| Compound | Symmetry | Functional | Cell volume per atom [Å³/atom] |
|---|---|---|---|
| PdPt4Zn5 | P4/mmm | DFT-r2SCAN | 14.1 |